Within HSE06 defect energies in mass action, WS2, doped with 10^20.6 cm⁻³ Nb, grown at 1100 °C with anion share 0.85 is found to have a log10 of the hole concentration in cm⁻³ of 20.60, a log10 of the solubility limit in cm⁻³ of 20.69 and a dopant supersaturation of -0.0633 eV.
GaAs:Hg ([Hg] = 10^20.45 cm⁻³, growth temperature 1000 °C, anion share 0) was studied in VASP (PBEsol with hybrid band edges), where its log10 of the hole concentration in cm⁻³ equals 19.69, its acceptor energy level equals 0.0394 eV and its dopant supersaturation equals 1.03 eV.
GaAs:Be ([Be] = 10^17 cm⁻³, growth temperature 1000 °C, anion share 0.6) was studied in HSE (33% exact exchange) defect energies in mass action, where its log10 of the hole concentration in cm⁻³ equals 16.98 and its dopant supersaturation equals -1.58 eV.
GaAs:Zn ([Zn] = 10^20.7 cm⁻³, growth temperature 900 °C, anion share 0.9) was studied in VASP (PBEsol), where its log10 of the hole concentration in cm⁻³ equals 20.70, its log10 of the solubility limit in cm⁻³ equals 20.82 and its dopant supersaturation equals -0.0878 eV.
Within VASP (PBEsol with hybrid band edges), WSe2–WS2 alloy (40% WS2) doped with Ta to 10^20.61 cm⁻³ and grown at 1100 °C, anion share 0.6 and a hydrogen partial pressure of 10^0 bar (remark: hydrogen from H2 or its compound with the anion, whichever gives it the lower chemical potential) is found to have a log10 of the hole concentration in cm⁻³ of 20.61, a log10 of the solubility limit in cm⁻³ of 20.75 and a dopant supersaturation of -0.0938 eV.
Within our DFT code (r2SCAN), Ga-doped Ge with a doping level of 10^19.5 cm⁻³ and a growth temperature of 800 °C is found to have a log10 of the hole concentration in cm⁻³ of 19.50.
4H-SiC with aluminum doping of 10^20.3 cm⁻³ for a growth temperature of 2100 °C and an anion share of 1 was studied in VASP (PBEsol with hybrid band edges), where its log10 of the hole concentration in cm⁻³ equals 17.93 and its dopant supersaturation equals 0.0484 eV.
BAs, doped with 10^19 cm⁻³ Be, grown at 900 °C with anion share 0 was studied in our DFT code (r2SCAN), where its log10 of the hole concentration in cm⁻³ equals 19.00, its acceptor energy level equals 0.0464 eV and its dopant supersaturation equals -0.247 eV.